amorphous Al2O3 with 7.2 OH per nm², reaction O-H* + SiMe3(NMe2) → O-SiMe3* + HNMe2 (SiMe3(NMe2) = (dimethylamino)trimethylsilane), 1.11 nm² cell, gas at 10 Pa by transition-state theory on optB88-vdW//r2SCAN+rVV10 (remark: r2SCAN+rVV10 missed its lab check on sticking probabilities; one patch of a glass that a learned potential made; the saddle may be that of another motion; the slab has a lower form) → log10 of the net turnover frequency in s⁻¹ at 150 °C, neglecting competing reactions 1.5, log10 of the net turnover frequency in s⁻¹ at 250 °C, neglecting competing reactions 0.6, log10 of the net turnover frequency in s⁻¹ at 350 °C, neglecting competing reactions 0.1
non-crystalline InGaZnO4 with 6.9 surface OH groups per square nanometer, reaction Mo(PhEt)2 → Mo(PhEt)* + PhEt (Mo(PhEt)2 = bis(ethylbenzene)molybdenum), A = 1.16 nm², P = 10 Pa by transition-state theory on r2SCAN+rVV10 (remark: this method missed its lab check on sticking probabilities; a lower path may exist; crowded by its periodic images; one patch of a glass that a learned potential made; the slab has a lower form) → log10 of the reverse rate constant in s⁻¹ at 250 °C 3.5, log10 of the reactive sticking coefficient at 250 °C -7.5
Cu(111) (clean surface), reaction [C5H7O2]* + Ru(chd)(CO)3 → [C5H7O2]Ru(chd)(CO)2* + CO (Ru(chd)(CO)3 = tricarbonyl(1,3-cyclohexadiene)ruthenium) at a full inhibitor layer of acetylacetone (enol) (bound by Hacac → C5H7O2* + ½ H2; 2.7 per nm²), A = 1.48 nm², P = 10 Pa by transition-state theory on r2SCAN+rVV10 (remark: not checked against measurements; a structure isn't fully relaxed; from a constrained structure, not a true saddle; the final products' energy is unknown; with estimated vibrations) → log10 of the net turnover frequency in s⁻¹ at 150 °C, neglecting competing reactions -22.1, log10 of the net turnover frequency in s⁻¹ at 250 °C, neglecting competing reactions -17.9, log10 of the net turnover frequency in s⁻¹ at 350 °C, neglecting competing reactions -15.1
wurtzite CoO(0001) with 5.7 bridging OH per nm² (a model of cobalt's native oxide), reaction O-H* + Hf(NMe2)4 → O-Hf(NMe2)3* + HNMe2 (Hf(NMe2)4 = tetrakis(dimethylamido)hafnium) at a full inhibitor layer of butylphosphonic acid (bound by BuPO3H2 → PC4H10O3* + H*; 2.8 per nm²), less one molecule per cell,, 1.40 nm² cell, gas at 10 Pa by transition-state theory on HSE06-D3(BJ)//r2SCAN+rVV10 (remark: not checked against measurements; a product has no bond to the surface, and might desorb; from a constrained structure, not a true saddle; the true top may be higher; with estimated vibrations) → log10 of the reverse rate constant in s⁻¹ at 250 °C 4.1
bare W(110), reaction Hf(MeCp)2Me2 → C14H19Hf* + H* (by C-H scission; Hf(MeCp)2Me2 = dimethylbis(methylcyclopentadienyl)hafnium) at a full inhibitor layer of butanethiol (bound by BuSH → C4H9S* + ½ H2; 6.1 per nm²), less one molecule per cell,, 1.48 nm² cell by optB88-vdW//r2SCAN+rVV10 (remark: not checked against measurements; the reference layer relaxed to a lower form) → transition-state energy relative to the separated reactants 1.60 eV, activation energy Ea referenced to the adsorbed state 2.51 eV, change in transition-state energy on inhibition, inhibited minus uninhibited, most favourable site on each surface 3.26 eV
Ru(0001) surface with a full monolayer of hydrogen adsorbed at fcc sites, reaction Ru(dmbd)(CO)3 → Ru(CO)3* + dmbd* (Ru(dmbd)(CO)3 = tricarbonyl(2,3-dimethylbutadiene)ruthenium), 1.01 nm² surface unit cell by r2SCAN+rVV10 (remark: crowded by its periodic images; the saddle may be that of another motion) → smallest of the 4 scissile ruthenium–carbon bond distances at the transition state 4.88 Å, longest ruthenium–carbon distance in the transition state among the 4 such bonds broken in the reaction 6.12 Å, lower bound on the saddle-point imaginary frequency 188 cm-1, zero-point correction to the activation energy measured from the separated reactants -0.08 eV
amorphous HfO2 with 6.7 OH per nm², reaction CoCp(CO)2 → Co(CO)2* + C5H5* (CoCp(CO)2 = dicarbonyl(cyclopentadienyl)cobalt), 1.19 nm² cell by r2SCAN+rVV10 (remark: this method missed its lab check on barriers; a lower path may exist; one patch of a glass that a learned potential made; the saddle may be that of another motion) → activation energy Ea referenced to the adsorbed state 2.29 eV, transition-state energy relative to the separated reactants 1.28 eV
amorphous Si3N4 with 4.3 NH2 and 4.3 NH per nm², carrying the product of RuCpEt(CO)2 → RuC9H10O2* (with new covalent bonds), reaction Ru(C5H5)Et(CO)2* + H2 → RuHEt(CO)2* + CpH, 1.16 nm² cell, gas at 10 Pa by transition-state theory on HSE06-D3(BJ)//r2SCAN+rVV10 (remark: not checked against measurements; its edge-sharing tetrahedra may be unusually reactive; one patch of a glass that a learned potential made; the reference surface relaxed to a lower form; the slab has a lower form) → Ea(from adsorbed state, 250 °C) in the Arrhenius rate law 1.75 eV, common logarithm of the forward reaction rate coefficient (per second, from the adsorbed state) at 250 °C -5.6, log10 of the reverse rate constant in s⁻¹ at 250 °C 9.3, Ea for desorption of the gaseous product (Arrhenius, 250 °C) 0.62 eV, log10 of the first-order rate constant for desorption of the gaseous product in s⁻¹ at 250 °C 11.5, log10 of the reactive sticking coefficient at 250 °C -18.4
distorted bare cubic TaN(100) surface, MoCl5 adsorbed, 1.54 nm² surface unit cell by r2SCAN+rVV10 (remark: includes a rearrangement of the surface; the ideal slab's distortion is peculiar to this cell) → Δμ per cell on adsorption (positive for positive end outward) -1.45 e Å, work-function shift on adsorption 1.64 eV, adsorption-energy ZPE correction 0.04 eV, harmonic-limit adsorption entropy at 250 °C, 1 bar -220 J/(mol K)
disordered RuO2 layer on Ru(0001), with 3.8 OH per nm² (a model of ruthenium's native oxide), MoCl5 adsorbed on a full inhibitor layer of butanethiol (bound by BuSH + OH* → C4H9S* + H2O; 3.8 per nm²), less one molecule per cell,, 1.57 nm² surface unit cell by transition-state theory on rev-vdW-DF2//r2SCAN+rVV10 (remark: not checked against measurements; it binds more strongly between the inhibitors; its electronic state is in doubt; one patch of a glass that a learned potential made; rates may be too high at low temperature; the adsorbed precursor is ionized, so this holds only at about one per cell; the reference layer relaxed to a lower form; with estimated vibrations) → Arrhenius desorption activation energy of the intact molecule at 400 °C 0.85 eV, log10 of the rate coefficient for molecular desorption in s⁻¹ at 250 °C 8.6, log10 of the rate coefficient for molecular desorption in s⁻¹ at 400 °C 10.5, log10 of the rate coefficient for molecular desorption in s⁻¹ at 550 °C 11.6
pristine (100) surface of TiN, full inhibitor layer of 2,2,6,6-tetramethyl-3,5-heptanedione (enol) (bound by Hthd → C11H19O2* + ½ H2), lateral cell area 1.78 nm², 1.7 molecules per square nanometre by r2SCAN+rVV10 → Φ 2.55 eV
bare Si-Co-Si-terminated CoSi2(111) surface, reaction MoO2Cl2 → MoO2Cl* + Cl* at a full inhibitor layer of butanethiol (bound by BuSH → C4H9S* + H*; 3.6 per nm²), less one molecule per cell,, A = 1.10 nm², P = 10 Pa by transition-state theory on rev-vdW-DF2//r2SCAN+rVV10 (remark: not checked against measurements; the product can fall back, so it assumes a further step that takes 1 s; with estimated vibrations) → log10 of the net turnover frequency in s⁻¹ at 250 °C, neglecting competing reactions -2.1, log10 of the net turnover frequency in s⁻¹ at 400 °C, neglecting competing reactions -2.5, log10 of the net turnover frequency in s⁻¹ at 550 °C, neglecting competing reactions -4.7
GaN(0001), with OH on three in four of the top Ga atoms and H2O on the rest, MoCl5 adsorbed, 1.05 nm² cell, gas at 10 Pa by transition-state theory on r2SCAN+rVV10 (remark: not checked against measurements; a lower, reacted state exists; includes a surface proton's move; the polar slab has an unscreened field; the slab has a lower form) → log10 of the equilibrium fractional coverage by the intact molecule at 250 °C, ignoring reactions 0.0
bare Mo(110), reaction MoO2Cl2 → MoO2Cl* + Cl* at a full inhibitor layer of iodoethane (bound by EtI → C2H5* + I*; 2.6 per nm²), 1.54 nm² cell by rev-vdW-DF2//r2SCAN+rVV10 (remark: not checked against measurements; a higher saddle may lie on the way; from a constrained structure, not a true saddle; the inhibitors move aside, over an unknown barrier) → transition-state energy relative to the separated reactants -2.42 eV
Mo native oxide, modeled as a-MoO3 with 4.1 OH/nm², reaction O-H* + MoO2Cl2 → O-MoO2Cl* + HCl at a full inhibitor layer of ethanol (bound by EtOH + OH* → C2H5O* + H2O; 3.4 per nm²), less one molecule per cell,, 1.46 nm² surface unit cell by rev-vdW-DF2//r2SCAN+rVV10 (remark: not checked against measurements; a structure isn't fully relaxed; one patch of a glass that a learned potential made) → overall energy change of reaction from isolated reactants to isolated products 0.02 eV
2×1 reconstruction of the Si0.5Ge0.5 (100) surface terminated with one hydrogen per dimerized atom, reaction Ge-H* + B2H6 → Ge-B2H5* + H2, 1.22 nm² surface unit cell by optB88-vdW//r2SCAN+rVV10 (remark: not checked against measurements; one random arrangement of the alloy; other bonds change too) → adsorbed-product state energy with respect to the isolated reactants -0.15 eV, overall energy change of reaction from isolated reactants to isolated products -0.08 eV, desorption energy of the gaseous by-product 0.07 eV
Rh(111) (clean surface), tricarbonyl(trimethylenemethane)ruthenium adsorbed on a full inhibitor layer of (dimethylamino)trimethylsilane (bound by SiMe3(NMe2) → SiC5H14N* + ½ H2; 2.0 per nm²), 0.99 nm² surface unit cell by optB88-vdW//r2SCAN+rVV10 (remark: not checked against measurements; its electronic state is in doubt; r2SCAN+rVV10's magnetism here may be an artefact) → molecular E_ads, negative for exothermic adsorption -0.92 eV
bare Co(0001), reaction [C6H5N]H* + CoCp(CO)2 → [C6H5N]Co(CO)2* + CpH (CoCp(CO)2 = dicarbonyl(cyclopentadienyl)cobalt) at a full inhibitor layer of aniline (bound by aniline → C6H6N* + ½ H2; 2.0 per nm²), 1.47 nm² cell, gas at 10 Pa by transition-state theory on optB88-vdW//r2SCAN+rVV10 (remark: not checked against measurements; with estimated vibrations) → common logarithm of the forward reaction rate coefficient (per second, from the adsorbed state) at 250 °C -2.2
amorphous SiO2 with 4.1 OH per nm², reaction O-H* + HfCl4 → O-HfCl3* + HCl at a full inhibitor layer of bis(dimethylamino)dimethylsilane (bound by SiMe2(NMe2)2 + H* → SiC4H12N* + C2H7N; 2.1 per nm²), 1.45 nm² cell, gas at 10 Pa by transition-state theory on r2SCAN+rVV10 (remark: not checked against measurements; from a constrained structure, not a true saddle; one patch of a glass that a learned potential made; the slab has a lower form; the top may be a constrained point on the way into the layer; with estimated vibrations) → log10 of the reactive sticking coefficient at 250 °C -0.1
hydroxylated monoclinic ZrO2(-111), with 4.5 bridging OH per nm², carrying the product of O-H* + Mo(MeCp)(CO)2(NO) → O-Mo(CO)2(NO)* + MeCpH, reaction Mo(CO)2(NO)* + H2 → Mo(CO)(NO)(H2)* + CO (with further changes of bonds, with the co-reactant's H-H bond parted), A = 1.33 nm², P = 10 Pa by transition-state theory on r2SCAN+rVV10 (remark: not checked against measurements; the reference surface relaxed to a lower form) → Ea(from adsorbed state, 250 °C) in the Arrhenius rate law 0.93 eV, log10 of the frequency factor for reaction of the adsorbed molecule in s⁻¹ at 250 °C 10.1, common logarithm of the forward reaction rate coefficient (per second, from the adsorbed state) at 250 °C 1.1, log10 of the reverse rate constant in s⁻¹ at 250 °C 12.4, log10 of the reactive sticking coefficient at 250 °C -11.2
(0001) facet of wurtzite-type ZnO bearing 5.6 bridging hydroxyl (OH) groups per square nanometer, reaction Hf(NMe2)4 → Hf(NMe2)3* + NMe2* (Hf(NMe2)4 = tetrakis(dimethylamido)hafnium) at a full inhibitor layer of (dimethylamino)trimethylsilane (bound by SiMe3(NMe2) + H* → SiC3H9* + C2H7N; 2.8 per nm²), A = 1.44 nm², P = 10 Pa by transition-state theory on r2SCAN+rVV10 (remark: not checked against measurements; an unconfirmed saddle; in the adsorbed product the ligand only bridges to the surface; the polar slab has an unscreened field; with estimated vibrations) → log10 of the reverse rate constant in s⁻¹ at 250 °C 2.2
Pt(111) (clean surface), tetrakis(dimethylamido)hafnium adsorbed on a full inhibitor layer of pyridine (bound by pyridine → C5H4N* + ½ H2; 4.2 per nm²), less one molecule per cell,, A = 1.67 nm², P = 10 Pa by transition-state theory on optB88-vdW//r2SCAN+rVV10 (remark: not checked against measurements; with estimated vibrations) → log10 of the equilibrium fractional coverage by the intact molecule at 250 °C, ignoring reactions -5.8
copper native-oxide model Cu2O(100) (5.6 bridging OH nm⁻²) with the O-WF5* formed by O-H* + WF6 → O-WF5* + HF, H2 adsorbed, 1.43 nm² surface unit cell by r2SCAN+rVV10 (remark: not checked against measurements) → molecular E_ads, negative for exothermic adsorption -0.10 eV
H-terminated Ge(100)-(2×1), one H per surface dimer atom, reaction Ge-H* + Ru(tmm)(CO)3 → Ge-Ru(CO)3(tmm·H)* (Ru(tmm)(CO)3 = tricarbonyl(trimethylenemethane)ruthenium), A = 1.28 nm², P = 10 Pa by transition-state theory on rev-vdW-DF2//r2SCAN+rVV10 (remark: this method missed its lab check on sticking probabilities) → log10 of the net turnover frequency in s⁻¹ at 150 °C, neglecting competing reactions -10.7, log10 of the net turnover frequency in s⁻¹ at 250 °C, neglecting competing reactions -8.5, log10 of the net turnover frequency in s⁻¹ at 350 °C, neglecting competing reactions -7.2, log10 of the net turnover frequency in s⁻¹ at 450 °C, neglecting competing reactions -7.6
clean (001) surface of C54-TiSi2, reaction Hf(NMe2)4 → C8H23HfN4* + H* (by C-H scission; Hf(NMe2)4 = tetrakis(dimethylamido)hafnium) at a full inhibitor layer of (dimethylamino)trimethylsilane (bound by SiMe3(NMe2) → SiC3H9* + C2H6N*; 1.3 per nm²), A = 1.57 nm², P = 10 Pa by transition-state theory on rev-vdW-DF2//r2SCAN+rVV10 (remark: not checked against measurements; assumes that the H is carried off; the slab has a lower form; with estimated vibrations) → log10 of the net turnover frequency in s⁻¹ at 150 °C, neglecting competing reactions -10.8, log10 of the net turnover frequency in s⁻¹ at 250 °C, neglecting competing reactions -10.1, log10 of the net turnover frequency in s⁻¹ at 350 °C, neglecting competing reactions -9.6
rutile SnO2(110) terminated by 4.7 terminal and 4.7 bridging OH groups per nm², reaction O-H* + MoCl5 → O-MoCl4* + HCl, A = 1.29 nm², P = 10 Pa by transition-state theory on optB88-vdW//r2SCAN+rVV10 (remark: not checked against measurements; other bonds change too; sensitive to the slab's thickness) → Ea for desorption of the gaseous product (Arrhenius, 250 °C) 0.28 eV, log10 of the first-order rate constant for desorption of the gaseous product in s⁻¹ at 250 °C 11.8